Simulation summary

Q: What does HSE06 give for dicalcium ruthenate (Ca2RuO4) (I4/mmm)?
A: The calculated band gap is 0.00 eV.

Q: What does HSE06 give for CuFeBi (P4/nmm) (+0.8% uniaxial strain along [001])?
A: The calculated band gap is 0.00 eV.

Q: What does PBEsol+DMFT give for dicobalt germanide (Co2Ge) (Pnma) (+0.8% uniaxial strain along [010])?
A: The calculated band gap is 0.00 eV.
When unstrained Co2Ge (hexagonal, P63/mmc) is measured, the band gap is 0 eV (metallic, no gap).

Task: estimate the M06-SX result for BaNiCl6 (R-3m).
Answer: calculated band gap 1.53 eV

Q: What does HSE06 give for Fe3Pd4Si (I4/mmm) (remark: not the ground state)?
A: The calculated band gap is 0.00 eV.

Task: estimate the HSE06 result for Sr2ZrNbO6 (C2/m) (remark: doubtful: a missing or small moment may come from starting with too little spin, or none).
Answer: calculated band gap 0.00 eV

Task: estimate the DD-PBE0 result for CdGeCl4 (C2/m) (on the lattice of CdGeBr4).
Answer: calculated band gap 4.86 eV

Task: estimate the PBEsol result for YMn2Al2 (I4/mmm) (remark: not the ground state).
Answer: calculated band gap 0.00 eV

Task: estimate the HSE06+D3 result for C3H5NS2 (P-1) (at 4.5 GPa).
Answer: calculated band gap 3.48 eV

Q: What does evGW0@r²SCAN give for C4H12Br4FeP (F-43m) (at 0.5 GPa)?
A: The calculated band gap is 5.64 eV.

Task: estimate the r2SCAN result for La2CuP2O (C2/m) (-1.5% biaxial strain in the (001) plane, other dimensions held).
Answer: calculated band gap 0.00 eV

Q: What does HSE06 give for Y6MoO12 (R-3)?
A: The calculated band gap is 3.83 eV.

Q: What does PBEsol+D3(BJ) give for copper gallium telluride (CuGaTe2) (Pm)?
A: The calculated band gap is 0.00 eV.
In the lab, CuGaTe2 (chalcopyrite, I-42d) shows a band gap of 1.18 eV.

Q: What does r²SCAN+rVV10 give for CdTl4P4Se (R3m)?
A: The calculated band gap is 0.00 eV.

Task: estimate the HSE06 result for L12 Ni3Ge (Pm-3m).
Answer: calculated band gap 0.00 eV

Task: estimate the HSE06 result for BiSbTe (Pnma).
Answer: calculated band gap 0.34 eV

Task: estimate the rVV10 result for YNiAl3 (Pnma) (+1.5% uniaxial strain along [010]).
Answer: calculated band gap 0.00 eV

Q: What does AK13 give for Ag15P4S16Cl3 (I-43d) (+1.5% biaxial strain in the (110) plane)?
A: The calculated band gap is 2.59 eV.

Q: What does r2SCAN give for Al5PtPd2 (I4/mmm) (on the lattice of Al5PtNi2)?
A: The calculated band gap is 0.00 eV.

Q: What does mBEEF give for ErPdO2 (R-3m)?
A: The calculated band gap is 0.00 eV.

Q: What does B3LYP give for Sc4S3Te3 (Cm)?
A: The calculated band gap is 1.45 eV.

Task: estimate the PBEsol result for YCr2Ge2 (I4/mmm) (on the lattice of YCr2Si2).
Answer: calculated band gap 0.00 eV

Task: estimate the GW (G₀W₀@PBE) result for Zn2SnGeO6 (R3).
Answer: calculated band gap 3.15 eV

Q: What does BEEF-vdW give for NbW4S9Te (R3m)?
A: The calculated band gap is 0.00 eV.